First-principles data

| Compound | Space group | System | Theory | Remark | Result |
|---|---|---|---|---|---|
| SrInBi2 | P4/mmm | neutral Bi vacancy (VBi), 32-atom cell, from the pure elements | PBEsol | doubtful | formation energy 0.89 eV |
| WRu3 | I4/mmm | - | TM | - | density of states within about 0.2 eV of the Fermi level 0.846 states/eV per atom; mean Fermi velocity 4.898 10⁵ m/s |
| RuCoCu2Al5 | Imm2 | (010) surface, 12.3 Å film | PBEsol | - | density of states within about 0.2 eV of the Fermi level 0.610 states/eV per atom; largest spin moment on one atom 0.000 μB |
| Sc5BiTe4 | Immm | (010) surface, 5.8 Å film | LDA | - | density of states within about 0.2 eV of the Fermi level 0.803 states/eV per atom |
| Ti5MnIr6 | P2/m | substitutional vanadium impurity at the Ti site (next to 8 Ir and 4 Ti), 1 in 10 | HSEsol | not the ground state | density of states within about 0.4 eV of the Fermi level 0.281 states/eV per atom; spin polarisation near the Fermi level 3.41 %; net spin moment of the cell 11.05 μB; largest spin moment on one atom 4.246 μB |
| HfZr3SiC2 | Cmcm | - | r²SCAN+SOC | doubtful: it includes the strain energy of another functional's geometry | energy of mixing from Zr4SiC2 and Hf4SiC2 in the Cmcm structure 5.042 meV/atom |
| SrCuBiSe3 | P21/m | (010) surface, 4.1 Å film | optB88-vdW | - | computed band gap 1.35 eV |
| Ga5PAs3Sb | R3m | (11-20) surface, 6.1 Å film | HISS | - | computed smallest direct gap 1.088 eV |
| Cs4Se2Te3S | P1 | - | PBEsol | - | mean electron effective mass 0.44 m_e |
| MgRuNiGa | F-43m | (110) surface, 6.3 Å film | BEEF-vdW | doubtful: it includes the strain energy of another functional's geometry | surface energy 1.58 J/m2 |
| K4H3Cl | Cmmm | neutral H vacancy (site 1 of 2), 48-atom cell, from the pure elements | PBEsol | - | formation energy 1.05 eV |
| NiAu2Zn3 | P4/mmm | - | OFR2 | - | density of states within about 0.2 eV of the Fermi level 0.353 states/eV per atom |
| SnGeTe2 | R3m | free-standing 2D crystal, 1 layer | r2SCAN | doubtful | ionization energy 4.90 eV |
| MoWO6 | P1 | - | CAM-B3LYP | - | computed band gap 5.92 eV |
| (100)-oriented In2GaTe3 surface | C2/m | 19.2 Å film | PBEsol | - | density of states within about 0.2 eV of the Fermi level 0.431 states/eV per atom |
| SrNiGa3 | I4mm | - | HSE06 | - | computed band gap 0.00 eV |
| (100)-oriented Au2Ag3In2 surface | C2/m | 9.6 Å film | PBEsol | - | work function 4.25 eV |
| MnAl (manganese aluminum) | P4/mmm | substitutional Ga impurity at the Al site (GaAl), 5% Ga | HSE06 | doubtful: it relaxed to a cell whose proportions differ from the given one's by over 8% | density of states within about 0.4 eV of the Fermi level 0.390 states/eV per atom; spin polarisation near the Fermi level -44.00 %; net spin moment of the cell 73.7 μB; largest spin moment on one atom 3.977 μB |
| post-titanite CaGe2O5 | - | substitutional Si impurity at the O site (SiO) (site 3 of 4), 1 in 20 | r²SCAN+D3(BJ) | - | substitution energy 5.20 eV |
| ZrS | - | (100) film, about 9 Å thick | TM | - | work function 3.30 eV |
| cubic Sc₄C₃ | I4̄3d | substitutional Na on the Sc site, 1 in 16 | HSE06 | - | computed widest gap near the Fermi level 0.982 eV; computed gap between filled and empty levels 0.000 eV |
| (110)-oriented V2Pd3 surface | I4/mmm | 5.7 Å film | r2SCAN | - | work function 4.58 eV |
| BaInTeO6 | P312 | (11-20) surface, 5.5 Å film | HSE06 | - | computed band gap 0.00 eV |
| (010)-oriented Zr4TiZn surface | Cmmm | 12.9 Å film | HSE06 | doubtful: it includes the strain energy of another functional's geometry | surface energy 1.74 J/m2 |
| VTaCSe2 | P3m1 | - | rVV10 | - | volume 16.7 Å³/atom |
| Ti2Al3Pt3 | Pmmn | - | r²SCAN+D3(BJ) | - | volume 15.0 Å³/atom |
| (001)-oriented LaSeO3F surface | P21/m | 13.4 Å film | r²SCAN+D3(BJ)-ATM | - | computed band gap 4.37 eV |
| (001)-oriented RbLiBr2 surface | Immm | 7.7 Å film | PBEsol+D3(BJ) | - | electron affinity 2.30 eV |
| (001)-oriented Hf5TaRu6 surface | Immm | 20.3 Å film | PBEsol | - | surface energy 2.28 J/m2 |
| Ba2V5O9 | P4/mmm | substitutional N impurity at the O site (N(O)) (site 4 of 4), 1 in 18 | HSE06 | - | density of states within about 0.4 eV of the Fermi level 0.141 states/eV per atom |
| wolframite indium tantalate | P2/c | - | DD-RSH-CAM | - | computed widest gap near the Fermi level 6.631 eV; computed gap between filled and empty levels 6.631 eV |
| (110)-oriented MnFe2Ge surface | F-43m | 4.0 Å film | LDA | doubtful: it includes the strain energy of another functional's geometry | surface energy 2.54 J/m2 |